Computed values

Fe₂CoB₂ [Cmmm], double counting: fixed, bands: r2scan, kelvin: 600 | r2SCAN+DMFT at 600 K with a fixed double counting | relative resistivity variation (assumed scattering rate 1/τ → 0.1/τ): 13 % | electronic contribution to the thermal conductivity at 600 K (DMFT): 14.9 W/(m K)
HfFe₆Ga₆ [Immm] | r2SCAN+DMFT at 600 K with a fixed double counting | relative resistivity variation (assumed scattering rate 1/τ → 0.1/τ): 7 % | paramagnetic DMFT electronic thermal conductivity at 600 K: 10.1 W/(m K)
Ru₈Os [I4/mmm] | r2SCAN+DMFT at 600 K with a fixed double counting | relative resistivity variation (assumed scattering rate 1/τ → 0.1/τ): 86 %
cohenite (Fe₃C) | r2SCAN+DMFT at 600 K with a fixed double counting | relative resistivity variation (assumed scattering rate 1/τ → 0.1/τ): 10 % | paramagnetic DMFT electronic thermal conductivity at 600 K: 16.2 W/(m K)
CaMnSb2 [P4/nmm] | r2SCAN+DMFT at 600 K with a fixed double counting | relative resistivity variation (assumed scattering rate 1/τ → 0.1/τ): 75 %
Sc₆Co₅ [Immm] | r2SCAN+DMFT at 600 K with a fixed double counting | relative resistivity variation (assumed scattering rate 1/τ → 0.1/τ): 87 %
YMn6Ge6 [P6/mmm] | r2SCAN+DMFT at 600 K with a fixed double counting | relative resistivity variation (assumed scattering rate 1/τ → 0.1/τ): 5 % | S²σ (paramagnetic, DMFT, T = 600 K): 0.1 μW/(cm K²) | paramagnetic DMFT electronic thermal conductivity at 600 K: 7.9 W/(m K)
Mn14FeGa [Cmmm] | r2SCAN+DMFT at 600 K with a fixed double counting | relative resistivity variation (assumed scattering rate 1/τ → 0.1/τ): 3 % | S²σ (paramagnetic, DMFT, T = 600 K): 0.1 μW/(cm K²) | paramagnetic DMFT electronic thermal conductivity at 600 K: 10.7 W/(m K)
FeB-type MnB [Pnma] | r2SCAN+DMFT at 600 K with a fixed double counting | relative resistivity variation (assumed scattering rate 1/τ → 0.1/τ): 14 % | electronic contribution to the thermal conductivity at 600 K (DMFT): 14.62 W/(m K)
Fe₃Si [Fm3̄m] | r2SCAN+DMFT at 600 K with a fixed double counting | relative resistivity variation (assumed scattering rate 1/τ → 0.1/τ): 5 % | S²σ (paramagnetic, DMFT, T = 600 K): 1.6 μW/(cm K²) | paramagnetic DMFT electronic thermal conductivity at 600 K: 8.5 W/(m K)
Mn₁₇Fe₁₂ [I4̄3m] | r2SCAN+DMFT at 600 K with a fixed double counting | relative resistivity variation (assumed scattering rate 1/τ → 0.1/τ): 2 % | S²σ (paramagnetic, DMFT, T = 600 K): 0.2 μW/(cm K²) | paramagnetic DMFT electronic thermal conductivity at 600 K: 11.2 W/(m K)
MnFeGe [P-3m1], j: 0.98, double counting: fixed, bands: r2scan, kelvin: 600 | r2SCAN+DMFT at 600 K with J = 0.98 eV and a fixed double counting | relative resistivity variation (assumed scattering rate 1/τ → 0.1/τ): 3 % | S²σ (paramagnetic, DMFT, T = 600 K): 1.5 μW/(cm K²) | paramagnetic DMFT electronic thermal conductivity at 600 K: 7.9 W/(m K)
MnFeGe₂ [P2₁], double counting: fixed, bands: r2scan, kelvin: 600 | r2SCAN+DMFT at 600 K with a fixed double counting | relative resistivity variation (assumed scattering rate 1/τ → 0.1/τ): 2 % | paramagnetic DMFT electronic thermal conductivity at 600 K: 5.9 W/(m K)
Fe₈Co₂Si [C2/m], double counting: fixed, bands: r2scan, kelvin: 600 | r2SCAN+DMFT at 600 K with a fixed double counting | relative resistivity variation (assumed scattering rate 1/τ → 0.1/τ): 5 % | S²σ (paramagnetic, DMFT, T = 600 K): 0.0 μW/(cm K²) | paramagnetic DMFT electronic thermal conductivity at 600 K: 15.7 W/(m K)
Bi2RuO6 [P42/mnm] | r2SCAN+DMFT at 600 K | relative resistivity variation (assumed scattering rate 1/τ → 0.1/τ): 38 % | paramagnetic DMFT electronic thermal conductivity at 600 K: 6.1 W/(m K) | S²σ (paramagnetic, DMFT, T = 600 K): 0.2 μW/(cm K²)
FeCo4 [I4/m], j: 1.3, double counting: fixed, bands: r2scan, kelvin: 600 | r2SCAN+DMFT at 600 K with J = 1.3 eV and a fixed double counting | relative resistivity variation (assumed scattering rate 1/τ → 0.1/τ): 8 % | S²σ (paramagnetic, DMFT, T = 600 K): 0.3 μW/(cm K²) | paramagnetic DMFT electronic thermal conductivity at 600 K: 16.9 W/(m K)
perovskite SrFeO₃, j: 1.15, double counting: following, bands: r2scan, kelvin: 600 | r2SCAN+DMFT at 600 K with J = 1.15 eV | relative resistivity variation (assumed scattering rate 1/τ → 0.1/τ): 4 % | S²σ (paramagnetic, DMFT, T = 600 K): 0.0 μW/(cm K²) | paramagnetic DMFT electronic thermal conductivity at 600 K: 2.7 W/(m K)
CaCoN [P4₂/mmc], double counting: following, bands: r2scan, kelvin: 600 | r2SCAN+DMFT at 600 K | relative resistivity variation (assumed scattering rate 1/τ → 0.1/τ): 21 % | S²σ (paramagnetic, DMFT, T = 600 K): 0.3 μW/(cm K²) | paramagnetic DMFT electronic thermal conductivity at 600 K: 8.9 W/(m K)
CsCl-type FeSi | r2SCAN+DMFT at 600 K with a fixed double counting | relative resistivity variation (assumed scattering rate 1/τ → 0.1/τ): 87 %
PrCo12B6 [R-3m] | r2SCAN+DMFT at 600 K with a fixed double counting | relative resistivity variation (assumed scattering rate 1/τ → 0.1/τ): 56 %
Fe3Al [Fm-3m], u: 2.5, j: 0.82, double counting: fixed, bands: r2scan, kelvin: 600 | r2SCAN+DMFT at 600 K with U = 2.5 eV, J = 0.82 eV and a fixed double counting | relative resistivity variation (assumed scattering rate 1/τ → 0.1/τ): 10 % | S²σ (paramagnetic, DMFT, T = 600 K): 6.2 μW/(cm K²) | paramagnetic DMFT electronic thermal conductivity at 600 K: 6.6 W/(m K)
Hf₂Mn₃Ge [P6₃/mmc], j: 0.6, double counting: fixed, bands: r2scan, kelvin: 600 | r2SCAN+DMFT at 600 K with J = 0.6 eV and a fixed double counting | relative resistivity variation (assumed scattering rate 1/τ → 0.1/τ): 42 % | paramagnetic DMFT electronic thermal conductivity at 600 K: 13.5 W/(m K)
GdCo₄B [P6/mmm] | r2SCAN+DMFT at 600 K with a fixed double counting | relative resistivity variation (assumed scattering rate 1/τ → 0.1/τ): 35 % | paramagnetic DMFT electronic thermal conductivity at 600 K: 17.1 W/(m K)
Hf2MnAl3 [R-3m] | r2SCAN+DMFT at 600 K with a fixed double counting | relative resistivity variation (assumed scattering rate 1/τ → 0.1/τ): 30 % | paramagnetic DMFT electronic thermal conductivity at 600 K: 12.3 W/(m K)
Fe₃Co₄Ge₂ [P3̄m1], j: 0.3, double counting: fixed, bands: r2scan, kelvin: 600 | r2SCAN+DMFT at 600 K with J = 0.3 eV and a fixed double counting | relative resistivity variation (assumed scattering rate 1/τ → 0.1/τ): 21 % | paramagnetic DMFT electronic thermal conductivity at 600 K: 15.1 W/(m K)
Fe₂Co₃Ge [P3̄m1], double counting: fixed, bands: r2scan, kelvin: 600 | r2SCAN+DMFT at 600 K with a fixed double counting | relative resistivity variation (assumed scattering rate 1/τ → 0.1/τ): 7 % | S²σ (paramagnetic, DMFT, T = 600 K): 3.2 μW/(cm K²) | paramagnetic DMFT electronic thermal conductivity at 600 K: 9.6 W/(m K)
Co [Im-3m], double counting: fixed, bands: r2scan, kelvin: 600 | r2SCAN+DMFT at 600 K with a fixed double counting | relative resistivity variation (assumed scattering rate 1/τ → 0.1/τ): 29 % | S²σ (paramagnetic, DMFT, T = 600 K): 0.1 μW/(cm K²) | paramagnetic DMFT electronic thermal conductivity at 600 K: 37.2 W/(m K)
GdMn6Ge6 [P6/mmm] | r2SCAN+DMFT at 600 K with a fixed double counting | relative resistivity variation (assumed scattering rate 1/τ → 0.1/τ): 4 % | S²σ (paramagnetic, DMFT, T = 600 K): 0.1 μW/(cm K²) | paramagnetic DMFT electronic thermal conductivity at 600 K: 7.9 W/(m K)
Nd₅CoTe₂ [I4/mcm], double counting: fixed, bands: r2scan, kelvin: 600 | r2SCAN+DMFT at 600 K with a fixed double counting | relative resistivity variation (assumed scattering rate 1/τ → 0.1/τ): 71 %
W₂MoMn₃B₄ [Amm2] | r2SCAN+DMFT at 600 K with a fixed double counting | relative resistivity variation (assumed scattering rate 1/τ → 0.1/τ): 12 % | S²σ (paramagnetic, DMFT, T = 600 K): 0.7 μW/(cm K²) | paramagnetic DMFT electronic thermal conductivity at 600 K: 14.0 W/(m K)
Tc12Fe17 [I-43m] | r2SCAN+DMFT at 600 K with a fixed double counting | relative resistivity variation (assumed scattering rate 1/τ → 0.1/τ): 3 % | S²σ (paramagnetic, DMFT, T = 600 K): 0.0 μW/(cm K²) | paramagnetic DMFT electronic thermal conductivity at 600 K: 13.1 W/(m K)
eta-carbide-type W₃Co₃N | r2SCAN+DMFT at 600 K with a fixed double counting | relative resistivity variation (assumed scattering rate 1/τ → 0.1/τ): 54 %